{"formula": "GeP₂Se₃Y₆", "sg": "P-1", "case": "neutral point defect P_Se (site 2 of 2), 36-atom cell", "xc": "SOGGA", "electronic density of states near the Fermi level (within about 0.4 eV) [states/eV per atom]": 0.268}